First-principles data

ScInPbBr6 [#149] by PBEsol -> bulk elastic modulus 17 GPa
ordered MoTa0.5Nb0.5As3 [#8], at 12 GPa by HISS -> electronic density of states near the Fermi level (within about 0.2 eV) 0.252 states/eV per atom
Pb3Mg2S5 [#139] by MACE-MPA-0 (machine-learned potential) -> heat of formation -0.81 eV atom⁻¹
Ti3C2N [#71] by PBEsol -> mean atomic volume 9.7 Å³/atom